{"formula": "Ti₃Ta₂C₄", "sg": "No. 12", "case": "Pb-for-Ta substitution (Pb_{Ta}), sublattice concentration 1/6", "xc": "HSEsol", "density of electronic states g(E) within roughly 0.4 eV on either side of the Fermi level [states/eV per atom]": 0.247}
{"formula": "La₂GeI₂", "sg": "No. 164", "case": "sheet, 1 monolayer", "xc": "r2SCAN+rVV10", "VBM depth below vacuum [eV]": 5.07}
{"formula": "TaPt", "sg": "No. 123", "case": "(101) facet, 13.8 Å slab", "xc": "PBEsol", "density of electronic states g(E) within roughly 0.2 eV on either side of the Fermi level [states/eV per atom]": 0.665}
{"formula": "Y3FeAl3Si2", "sg": "P-62m", "xc": "PBEsol", "density of electronic states g(E) within roughly 0.4 eV on either side of the Fermi level [states/eV per atom]": 0.522}